Computed values

At the rev-vdW-DF2 level, Zr2PdS6 (space group P-1) shows a hole effective mass (harmonic mean over directions) of 0.651 m_0.

According to r²SCAN, Hf5Ga2C3 (space group R-3m) (+1.6% biaxial strain in the (10-10) plane) has a volume per atom of 15.8 Å³/atom.

According to HSE, VNb3O10 (space group P1) (ε_biax = +0.8% in the (001) plane) has a calculated minimum direct band gap of 3.521 eV.

According to HSE, Ag3ScAs2O8 (space group C2/m) has a shortest Sc–neighbor distance in the first coordination shell of 2.099 Å and a maximum distance from Sc to its first-shell neighbors of 2.125 Å.

According to r2SCAN+D3(BJ), ZrTeS2 (space group Pm) (ε_biax = +2% in the (001) plane) has a volume per atom of 24.6 Å³/atom.

According to r2SCAN+D3(BJ), MgB2O4 (space group I4/m) has a hole effective mass (harmonic mean over directions) of 4.767 m_0.

According to r²SCAN, MnNaPO5 (space group P-1) (remark: doubtful) has a hole effective mass (harmonic mean over directions) of 1.968 m_0.

According to r2SCAN+rVV10, NiBa2O3F (space group P4/nmm) has an E_f of -2.60 eV atom⁻¹.

At the GGA-PBEsol level, ordered Rb0.4Na0.6Br (space group C2/m) (uniaxial strain ∥ [001]: +1%) shows a volume per atom of 32.0 Å³/atom.

According to mBEEF, IrMnO4 (space group P2/m) (under biaxial strain of +2% in the (100) plane, other dimensions fixed) (remark: doubtful) has a net spin moment of 0.34 Bohr magnetons per atom.

At the EAM (force field) level, NiAgCu5 (space group R3m) (+1% biaxial strain in the (0001) plane) shows an E_strain of 1.394 meV atom⁻¹ and a ⟨σ∥⟩ (tension positive) of 1.692 GPa.

According to HSE, ScInLi2SSe3 (space group P1) has a calculated bandgap of 3.26 eV.

According to r2SCAN+D3(BJ)+SOC, CuPd3Mg4 (space group Pmmm) has a density of states within about 0.4 eV of the Fermi energy of 0.339 states/eV per atom.

At the r²SCAN level, Sc5PSe4 (space group I4/m) (under 4 GPa pressure) shows a lattice parameter a of 8.506 Å, a lattice parameter c of 5.358 Å, a crystallographic density Dx of 4.897 g/cm³, an avg. NN distance rNN of 2.597 Å, a shortest P–neighbor distance in the first coordination shell of 2.507 Å and a maximum distance from P to its first-shell neighbors of 2.679 Å.

At the PET-OMat-S (machine-learned potential) level, CoAgCs2Cl6 (space group P-3m1) (at the lattice parameters of Rb2AgCoCl6) shows a bulk modulus of 14 GPa.

According to HSE, In3GaP3Sb (space group Cm) (+1.5% uniaxial strain along [010]) has a calculated bandgap of 0.36 eV.